r²SCAN+rVV10 shifted to the HSE06 gap predicts that C14H18Cl2N2O2Ti (space group Cc, #9) has a direct optical absorption onset E_onset at 1 μm⁻¹ of 4.54 eV, a calculated E_onset − E_g of 0.05 eV, a direct optical absorption onset E_onset at 10 μm⁻¹ of 4.68 eV, a direct-transition absorption coefficient α(589 nm) of 0.00 per μm and an ideal solar cell efficiency for a 0.5 μm thick absorber with direct absorption only of 0.0 %.
r²SCAN+rVV10 shifted to the HSE06 gap predicts that C5H5ON3 (space group P-1, #2) has a direct optical absorption onset E_onset at 1 μm⁻¹ of 4.14 eV, a calculated E_onset − E_g of 0.43 eV, a direct optical absorption onset E_onset at 10 μm⁻¹ of 4.90 eV, a direct-transition absorption coefficient α(589 nm) of 0.00 per μm and an ideal solar cell efficiency for a 0.5 μm thick absorber with direct absorption only of 0.1 %.
r²SCAN shifted to the HSE06 gap gives RbKH2Cl4 (space group I422) a direct optical absorption onset E_onset at 1 μm⁻¹ of 6.80 eV, a calculated E_onset − E_g of 0.03 eV, a direct optical absorption onset E_onset at 10 μm⁻¹ of 7.69 eV, a direct-transition absorption coefficient α(589 nm) of 0.00 per μm and an ideal solar cell efficiency for a 0.5 μm thick absorber with direct absorption only of 0.0 %.
r²SCAN+rVV10 shifted to the HSE06 gap predicts that (NO2)2(S3O10) (space group Cc) has a direct optical absorption onset E_onset at 1 μm⁻¹ of 4.14 eV, a calculated E_onset − E_g of 0.11 eV, a direct optical absorption onset E_onset at 10 μm⁻¹ of 5.26 eV, a direct-transition absorption coefficient α(589 nm) of 0.00 per μm and an ideal solar cell efficiency for a 0.5 μm thick absorber with direct absorption only of 0.0 %.
r²SCAN shifted to the HSE06 gap predicts that Gd3OSF5 (space group Pm) has a direct optical absorption onset E_onset at 1 μm⁻¹ of 4.72 eV, a calculated E_onset − E_g of 0.03 eV, a direct optical absorption onset E_onset at 10 μm⁻¹ of 5.17 eV, a direct-transition absorption coefficient α(589 nm) of 0.00 per μm and an ideal solar cell efficiency for a 0.5 μm thick absorber with direct absorption only of 0.0 %.
r²SCAN shifted to the HSE06 gap gives CsSiH5 (space group Imma) a direct optical absorption onset E_onset at 1 μm⁻¹ of 3.40 eV, a calculated E_onset − E_g of 0.28 eV, a direct optical absorption onset E_onset at 10 μm⁻¹ of 4.33 eV, a direct-transition absorption coefficient α(589 nm) of 0.00 per μm and an ideal solar cell efficiency for a 0.5 μm thick absorber with direct absorption only of 1.6 %.
r²SCAN+rVV10 shifted to the HSE06 gap predicts that Cl6LiPuRb (space group P-31c, #163) has a direct optical absorption onset E_onset at 1 μm⁻¹ of 2.94 eV, a calculated E_onset − E_g of 0.03 eV, a direct optical absorption onset E_onset at 10 μm⁻¹ of 4.12 eV, a direct-transition absorption coefficient α(589 nm) of 0.00 per μm and an ideal solar cell efficiency for a 0.5 μm thick absorber with direct absorption only of 3.7 %.
r²SCAN shifted to the HSE06 gap gives Be3Rb2Se4 (space group Ibam, #72) a direct optical absorption onset E_onset at 1 μm⁻¹ of 4.58 eV, a calculated E_onset − E_g of 0.72 eV, a direct optical absorption onset E_onset at 10 μm⁻¹ of 4.98 eV, a direct-transition absorption coefficient α(589 nm) of 0.00 per μm and an ideal solar cell efficiency for a 0.5 μm thick absorber with direct absorption only of 0.0 %.